Calculations on the (10-10) surface of Ni2CaSi in P63/mmc (6.8-Å-thick slab) with DFT-PBEsol yield a ⟨dNN⟩ of 2.411 angstrom, a height difference between the highest and lowest nuclei in the film of 5.492 angstrom and a smallest interatomic separation of 2.255 angstrom. Calculations on Mg3P2O8 in R-3m with DFT-PBE yield a CBM effective mass of 0.40 mₑ. Calculations on ilmenite cadmium titanate in R-3 with DFT-PBEsol yield a direction-averaged optical dielectric constant of 5.766, a static refractive index n(0) averaged over directions of 2.401 and an optical anisotropy Δn (ne − no) of -0.160. Calculations on SnGeSeS3 in Pm with DFT (LDA) yield an enthalpy of formation of -0.41 eV atom⁻¹. Calculations on the (111) surface of magnesium phosphide (Mg3P2) in Pn-3m (3.5-Å-thick slab) with PBE+D3 yield an electron affinity (EA) of 2.72 eV. With DFT (LDA), we obtain for Ga2PSb in Pm (remark: doubtful: it includes the strain energy of another functional's geometry) an enthalpy of formation of -0.21 eV atom⁻¹. Calculations on NbTaC2 in P-6m2 with MACE-MPA-0 (machine-learned potential) yield an enthalpy of formation of -0.22 eV atom⁻¹. Calculations on Ge9Sn2C in Cm with PBE+D3 yield a theoretical electronic band gap of 0.00 eV. Calculations on CdRb2ICl3 in Immm with PBE+D3(BJ) (remark: doubtful: the cell and its end members may not have kept one structure) yield an excess enthalpy over a mechanical mixture of I4/mmm Rb2CdCl4 and I4/mmm Rb2CdI4 of 54.00 meV per atom. Calculations on a neutral yttrium vacancy defect in Ga5CoY in P4/mmm (pure-element reservoirs, 28-atom supercell) with DFT-PBE yield a defect formation enthalpy ΔHf of 2.83 eV. With RPBE, we obtain for W3Re in Pm-3n an enthalpy of formation of 0.03 eV atom⁻¹. Calculations on a neutral oxygen vacancy defect (site 1 of 4) in vanadium pentoxide (V2O5) in Pnma (in the oxygen-rich limit, using a cell of 28 atoms) with DFT-r2SCAN (remark: doubtful: it includes the strain energy of another functional's geometry) yield a defect formation enthalpy ΔHf of 2.05 eV.